DFT results

RbCuTiN2 (space group P-4m2), +1.6% biaxial strain in the (110) plane
functional: PET-OMat-S+D3(BJ) (machine-learned potential)
atomic volume: 16.8 Å3/atom

ZrSi2O6 (space group C222), +2.4% biaxial strain in the (001) plane
functional: SevenNet-0 (machine-learned potential)
atomic volume: 17.9 Å3/atom